Computed values

When TiV₄C₅ (R-3m) ((0001) biaxial strain, ε = +2%) is calculated with AM05, the calculated band gap is 0.00 eV. We ran r2SCAN+D3(BJ) on Ga5As2Sb3 (R3m) (+0.75% biaxial strain in the (0001) plane) and found that its density of states within about 0.2 eV of the Fermi level is 0.025 states/eV per atom. When AgRbC₂ (P4/mmm) is calculated with SOGGA11 (remark: doubtful: it relaxed to a cell whose proportions differ from the given one's by over 8%), the formation energy is 0.30 eV/atom. When Ga2TeS (P4/mmm) (on the lattice of Al2TeS) is calculated with GGA-PBEsol (remark: without LO-TO splitting), the highest zone-center phonon is 202 cm-1. We ran PBEsol+DMFT on NbHf₃CN₃ (Amm2) ((001) biaxial strain, ε = -1%) and found that its largest lasting moment of a d shell in the paramagnet is 0.124 μB, its largest instantaneous moment of a d shell is 1.628 μB and its mass enhancement of the quasiparticles is 1.066. We ran GGA-PBEsol on Ir₅Nb₂Ta₂ (Immm) and found that its density of states within about 0.2 eV of the Fermi level is 0.621 states/eV per atom, its shear modulus (Hill average) is 113.2 GPa, its Young's modulus (Hill average) is 300.5 GPa, its Poisson's ratio (Hill average) is 0.328, its longitudinal speed of sound in a polycrystal is 4.974 km/s and its transverse speed of sound in a polycrystal is 2.516 km/s. We ran GGA-PBEsol on Pt₃Rb₂S₄ (Fmmm) ((001) biaxial strain, ε = -1%) (remark: without LO-TO splitting) and found that its highest zone-center phonon is 390 cm-1. We ran sX-LDA on Al₆GaIn₃As₆Sb₄ (C2) and found that its calculated smallest direct gap is 0.998 eV. We ran GGA-PBEsol on BiHgSrNa (F-43m) ((001) biaxial strain, ε = -3%) and found that its energy relative to the unstrained cell is 11.18 meV/atom and its mean in-plane stress, positive in tension is -2.002 GPa. When Al₂AgCuTe₄ (P1) ((001) biaxial strain, ε = +3%) is calculated with HSE06, the volume is 30.5 Å³/atom. We ran HSE06 on La3Cu2Sn4 (C2/m) (-2% biaxial strain in the (100) plane) and found that its density of states within about 0.2 eV of the Fermi level is 0.329 states/eV per atom, its energy relative to the unstrained cell is 11.06 meV/atom and its mean in-plane stress, positive in tension is -3.433 GPa. We ran MS-B86bl on Sc3Ir2Cd3 (P-62m) and found that its density of states within about 0.2 eV of the Fermi level is 0.644 states/eV per atom. We ran r2SCAN0 on CuKC₂ (P4/mmm) and found that its calculated smallest direct gap is 3.893 eV and its median energy of the optical transitions is 6.921 eV. When Fe3Co4Pd (Pm) (+1.5% biaxial strain in the (001) plane) is calculated with PET-OMat-S (machine-learned potential), the energy relative to the unstrained cell is 2.000 meV/atom and the mean in-plane stress, positive in tension is 1.784 GPa. We ran SevenNet-0 (machine-learned potential) on Co₂VHf₃Ge₃ (Amm2) and found that its formation energy is -0.63 eV/atom. We ran LDA on ScCo2C (P6222) (at 2.5 GPa) and found that its calculated band gap is 0.00 eV.